Crystal; Space group; System; Theory; Remark; Result
amorphous W5Si3; -; melt-quenched; DFT-PBEsol; a learned potential made the glass; "density of states at the Fermi level 0.55 states/(eV atom); energy above the I4/mcm crystal 0.293 eV/atom"
Au; Fm-3m; free-standing 1.43 nm thick (111) film, 6 atomic layers; PBEsol + non-self-consistent spin-orbit coupling on rescaled r2SCAN geometries; -; density of states at the Fermi level 0.321 states/(eV atom)
tetragonal titanium aluminide; P4/mmm; Al randomly substituted for Ti, c = 5.9/100 per lattice site, or 12% relative to Ti sites only; LDA on PBEsol geometries; -; density of states at the Fermi level 0.72 states/(eV atom)
cubic rhodium aluminide; Pm-3m; free-standing [110] nanowire (d = 1.83 nm), 84-atom Al42Rh42 repeat unit; PBEsol on rescaled r2SCAN geometries; -; density of states at the Fermi level 0.346 states/(eV atom)
TiSi2; Cmcm; randomly placed Si atoms on Ti sites, 12.1 per 100 lattice sites, or 36% of the Ti sites; LDA on PBEsol geometries; "the lattice partly rebuilt itself on relaxing; not fully relaxed"; density of states at the Fermi level 0.35 states/(eV atom)
cubic ruthenium aluminide; Pm-3m; freestanding (100) thin film (t = 3.13 nm), 21 atomic layers, symmetric Al termination; DFT (r2SCAN); -; density of states at the Fermi level 0.663 states/(eV atom)
cubic molybdenum; Im-3m; Si randomly substituted for Mo, N_defects/N_sites = 12.0/100; DFT-PBEsol; -; density of states at the Fermi level 0.57 states/(eV atom)
tetragonal copper dialuminide; I4/mcm; H atoms randomly occupying interstitial sites, N_defects/N_sites = 6.2/100; r2SCAN on PBEsol geometries; -; density of states at the Fermi level 0.28 states/(eV atom)